With DFT (PBE), we obtain for hcp Pb (P63/mmc, No. 194) (remark: doubtful: it includes the strain energy of another functional's geometry) a total energy with respect to the face-centered cubic phase of 20.43 meV per atom. With EAM (force field), we obtain for 4H-Ag (P63/mmc starting geometry) a total energy with respect to the face-centered cubic phase of 0.17 meV per atom.